Calculated properties

According to a learned potential, on a structure that the potential relaxed and DFT didn't, Sc3Ni2AuSiSb2 [Imm2] has a V_MLIP (MLIP-relaxed geometry, not DFT-relaxed) of 18.76 Å³ per atom, an E_f (MLIP energy and geometry, not DFT-relaxed) of -0.860 eV/atom and a MLP-predicted formation energy with respect to competing phases for a structure relaxed by the MLP only, without DFT of 62 meV/atom. According to a learned potential, on a structure that the potential relaxed and DFT didn't, Tl2ReTcS4 [P1] has a V_MLIP (MLIP-relaxed geometry, not DFT-relaxed) of 22.33 Å³ per atom, an E_f (MLIP energy and geometry, not DFT-relaxed) of -0.508 eV/atom and a MLP-predicted formation energy with respect to competing phases for a structure relaxed by the MLP only, without DFT of 21 meV/atom. According to a learned potential, on a structure that the potential relaxed and DFT didn't, FeBe3SiB [R3m] has a V_MLIP (MLIP-relaxed geometry, not DFT-relaxed) of 8.04 Å³ per atom, an E_f (MLIP energy and geometry, not DFT-relaxed) of -0.075 eV/atom and a MLP-predicted formation energy with respect to competing phases for a structure relaxed by the MLP only, without DFT of 127 meV/atom. According to a learned potential, on a structure that the potential relaxed and DFT didn't, MgIr2Sn2 [P-4c2] has a V_MLIP (MLIP-relaxed geometry, not DFT-relaxed) of 18.23 Å³ per atom, an E_f (MLIP energy and geometry, not DFT-relaxed) of -0.253 eV/atom and a MLP-predicted formation energy with respect to competing phases for a structure relaxed by the MLP only, without DFT of 118 meV/atom. At the a learned potential, on a structure that the potential relaxed and DFT didn't level, Li4YTe4 [P-3m1] shows a V_MLIP (MLIP-relaxed geometry, not DFT-relaxed) of 25.22 Å³ per atom, an E_f (MLIP energy and geometry, not DFT-relaxed) of -1.185 eV/atom and a MLP-predicted formation energy with respect to competing phases for a structure relaxed by the MLP only, without DFT of 107 meV/atom. According to a learned potential, on a structure that the potential relaxed and DFT didn't, Cu6In7N6 [P-4m2] has a V_MLIP (MLIP-relaxed geometry, not DFT-relaxed) of 14.85 Å³ per atom, an E_f (MLIP energy and geometry, not DFT-relaxed) of 0.054 eV/atom and a MLP-predicted formation energy with respect to competing phases for a structure relaxed by the MLP only, without DFT of 110 meV/atom. According to a learned potential, on a structure that the potential relaxed and DFT didn't, RbHfZr2As2Te2 [R-3m] has a V_MLIP (MLIP-relaxed geometry, not DFT-relaxed) of 25.25 Å³ per atom, an E_f (MLIP energy and geometry, not DFT-relaxed) of -1.164 eV/atom and a MLP-predicted formation energy with respect to competing phases for a structure relaxed by the MLP only, without DFT of 45 meV/atom. At the a learned potential, on a structure that the potential relaxed and DFT didn't level, MoZn [Cmme] shows a V_MLIP (MLIP-relaxed geometry, not DFT-relaxed) of 14.98 Å³ per atom, an E_f (MLIP energy and geometry, not DFT-relaxed) of 0.082 eV/atom and a MLP-predicted formation energy with respect to competing phases for a structure relaxed by the MLP only, without DFT of 121 meV/atom.